DFT results

rock-salt vanadium monoxide by DFT (PBE) -> electronic DOS in a window of about ±0.2 eV centered on the Fermi energy 1.240 states/eV per atom, mean Fermi speed 4.148 10⁵ m/s